Simulation summary

Q: What does DFT-LDA give for a 6-layer stack of WS2 in AbA BcB CaC AbA BcB CaC stacking (sites lettered from the bottom, anions in capitals) (remark: not checked against measurements)?
A: The difference in mean electrostatic potential at the atomic sites (layer 2 minus layer 1, counted from the bottom) is -67.1 mV, the difference in mean electrostatic potential at the atomic sites (layer 3 minus layer 2, counted from the bottom) is -79.0 mV, the difference in mean electrostatic potential at the atomic sites (layer 4 minus layer 3, counted from the bottom) is -78.6 mV, the difference in mean electrostatic potential at the atomic sites (layer 5 minus layer 4, counted from the bottom) is -78.7 mV and the difference in mean electrostatic potential at the atomic sites (layer 6 minus layer 5, counted from the bottom) is -91.4 mV.